Calculated properties

palladium diselenide (PdSe₂) (Pa-3), S on the Se site, substitution level 1/16 by SevenNet-l3i5 (machine-learned potential) -> substitution energy 0.17 eV
WRuO₄ (P-42₁m), F on the O site (next to 2 Ru and 1 W), substitution level 1/16 by DFT-r2SCAN -> substitution energy 0.31 eV
SnSi4C5 (P3m1), In substituting for Sn, 1 in 4 by DFT-PBE (remark: doubtful: it includes the strain energy of another functional's geometry) -> substitution energy 0.66 eV
6R-CaSi2 (R-3m), In substituting for Si (site 1 of 2), 1 in 16 by DFT (LDA) (remark: doubtful: it includes the strain energy of another functional's geometry) -> substitution energy 0.76 eV
In₂Al₂N₃P (Pmm2), Pb on the Al site (next to 2 N), substitution level 1/8 by optB88-vdW (remark: doubtful: it includes the strain energy of another functional's geometry) -> substitution energy 3.32 eV
ordered Sc₀.₄In₀.₄Ga₀.₂N (Cm), C on the N site (site 4 of 5), substitution level 1/15 by DFT-r2SCAN -> substitution energy 3.30 eV
Pb2TeS (R-3m), Cl substituting for S, 1 in 7 by DFT (LDA) (remark: doubtful: it includes the strain energy of another functional's geometry) -> substitution energy -0.21 eV
indium(III) nitride (InN), As on the N site, substitution level 1/18 by DFT-r2SCAN -> substitution energy 1.03 eV
Mg₃SeTe₂ (Imm2), Al on the Mg site (next to 1 Se and 3 Te), substitution level 1/15 by PET-OMat-S+D3(BJ) (machine-learned potential) -> substitution energy 1.64 eV
In3AlP4 (R3m), Zn substituting for Al, 1 in 4 by PET-OMat-S (machine-learned potential) -> substitution energy 0.96 eV
TiSiC₂ (P3m1), Bi on the Ti site (site 3 of 3), substitution level 1/9 by MACE-MPA-0 (machine-learned potential) -> substitution energy 3.50 eV
lead difluoride (PbF₂) (Immm), Ga on the Pb site, +1.6% biaxial strain in the (110) plane, 1/8 doping by DFT-PBEsol (remark: doubtful) -> substitution energy 1.49 eV
Ga₄Al₃Sb₇ (Cm), Te on the Sb site (site 1 of 7), substitution level 1/21 by DFT-r2SCAN (remark: doubtful) -> substitution energy 0.37 eV
ordered Ga₀.₅In₁.₅O₃ (R3), Si on the In site (site 2 of 3), substitution level 1/12 by PET-OMat-S (machine-learned potential) -> substitution energy -1.79 eV
tetragonal LaOCl (P4/nmm), N substituting for O, 1 in 8 by DFT-PBE -> substitution energy 5.73 eV
CdZn₂S₂Te (P3m1), Cl on the S site (site 1 of 4), substitution level 1/12 by MACE-MPA-0+D3(BJ) (machine-learned potential) -> substitution energy 0.25 eV
LuScSi₂O₇ (C2), F on the O site (site 3 of 4), substitution level 1/21 by RPBE (remark: doubtful: it includes the strain energy of another functional's geometry) -> substitution energy 2.21 eV
SiGe (R-3m), P substituting for Ge (next to 4 Ge), 1 in 16 by DFT-r2SCAN -> substitution energy 0.52 eV
ordered In₀.₅Ga₀.₅Te (R-3m), Pb on the In site, substitution level 1/7 by optB88-vdW (remark: doubtful: it includes the strain energy of another functional's geometry) -> substitution energy 0.12 eV
ordered WGe₀.₇₅Si₁.₂₅ (Amm2), Sn on the Ge site (site 2 of 3), substitution level 1/6 by optB88-vdW (remark: doubtful: it includes the strain energy of another functional's geometry) -> substitution energy 1.34 eV
cubic BaSnO3 (Pm-3m), Pb substituting for Ba, 1 in 7 by DFT-PBEsol -> substitution energy 4.23 eV
SnSi₂Ge₃ (P3m1), Bi on the Ge site (next to 4 Si), substitution level 1/12 by DFT-PBE -> substitution energy 1.12 eV
GaAl (Aem2), In substituting for Ga, 1 in 16 by optB88-vdW (remark: doubtful: it includes the strain energy of another functional's geometry) -> substitution energy 0.38 eV
Na3OCl (Pm-3m), Pb substituting for Na, 1 in 24 by DFT-r2SCAN -> substitution energy 3.05 eV
LaLuF6 (P2/m), Hf substituting for La, 1 in 4 by r²SCAN+rVV10 (remark: doubtful: it includes the strain energy of another functional's geometry) -> substitution energy 3.54 eV
KLaTa₂O₆ (Cmmm), F on the O site (site 1 of 3), substitution level 1/18 by SevenNet-l3i5 (machine-learned potential) -> substitution energy 1.11 eV
GaAl₅Sb₆ (Pm), Sn on the Al site (site 2 of 5), substitution level 1/10 by DFT-r2SCAN (remark: doubtful: it includes the strain energy of another functional's geometry) -> substitution energy 1.23 eV
HfSTe (P3m1), As on the S site, substitution level 1/9 by PET-OMAD-S (machine-learned potential) (remark: doubtful: it includes the strain energy of another functional's geometry) -> substitution energy 1.81 eV
Ga₂NP (R3m), O on the N site, substitution level 1/7 by rSCAN (remark: doubtful: it includes the strain energy of another functional's geometry) -> substitution energy -1.89 eV
ordered Ga₀.₅Al₀.₅B₂N₃ (Cm), Pb on the Al site, substitution level 1/6 by DFT-PBEsol (remark: doubtful: it includes the strain energy of another functional's geometry) -> substitution energy 9.98 eV
rock-salt tantalum monocarbide (Fm-3m), B on the C site, substitution level 1/16 by DFT-PBE (remark: doubtful) -> substitution energy 0.13 eV
TaWMoN₃ (R3), Nb on the W site, +0.75% biaxial strain in the (0001) plane, 1/4 doping by PET-OMat-S (machine-learned potential) -> substitution energy -1.91 eV